First-principles data

Formula  Symmetry  Case  Theory  Remark  Result
isolated system of one neutral iron atom and one neutral bismuth atom  -  spin-polarized (unrestricted), lowest state found  scalar-relativistic r2SCAN  spin-contaminated, so the true ground state's may differ  net number of unpaired electrons at 1.6 Å 1; net number of unpaired electrons at 1.8 Å 1
amorphous HfO2 with 6.7 OH per nm²  -  N atom (bonded to 2 C and Sn, and to Hf of the surface) of intact adsorbed Sn(NMe2)4, coverage 0.84 per nm²  HSE06 ΔSCF on r2SCAN+rVV10 geometries  its lab check passed, but had no case like this; one small patch, and a learned potential made the glass; at best metastable, as a reacted form is lower; a bond of the surface opens  BE(N 1s) relative to E_vac of the surface prior to adsorption (single-line experimental calibration) 403.38 eV
low-density a-InGaZnO4 (ρ = 4.75 g/cm³)  -  Zn atom (bonded to 3 O at 1.80 to 2.14 Å), defect-free, melt-quenched sample 7  LAK on r2SCAN geometries  such values missed their lab check; a learned potential made the glass  C_Q(⁶⁷Zn) -50.9 MHz
gas-phase dissociative ionization e⁻ + BH(NEt2) → B(NEt2)⁺ + H + 2 e⁻  -  -  CCSD(T)//ωB97X-D3(BJ)  not checked against measurements  thermodynamic threshold energy at 0 K 10.95 eV
isolated system of one neutral phosphorus atom and one neutral vanadium atom  -  spin-polarized (unrestricted), lowest state found  scalar-relativistic r2SCAN  -  ⟨S²⟩(R = 0.45 Å) 0.00; ⟨S²⟩(R = 0.5 Å) 0.00; ⟨S²⟩(R = 0.6 Å) 1.36; ⟨S²⟩(R = 0.7 Å) 6.02; ⟨S²⟩(R = 0.8 Å) 2.03; ⟨S²⟩(R = 0.9 Å) 6.01
Mg and Ti co-doped wurtzite AlN (16.7% and 16.7% of cation sites, respectively)  -  (0001) monodomain film, in-plane biaxial strain +3%, a single quasi-random Al32Mg8Ti8N48 configuration  r2SCAN  not checked against measurements; functionals disagree widely  piezoelectric stress constant e33 2.97 C/m²
α-quartz SiO2  P3221  Ga on Si's site, net spin 2 μB at charge +1 and 1 μB at charge 0, in a metastable form at charge 0  HSE06  -  charge-state transition level (1+/0) referenced to the VBM 0.19 eV; charge-state transition level (1+/0) under the CBM 7.64 eV
bixbyite In2O3  -  manganese diffusing interstitially, path: the lowest for long-range travel, charge +3  r2SCAN  depends on the cell's size; a rival form or path lies close; not checked against measurements  migration volume ΔVm = ∂Em/∂P 5.4 Å3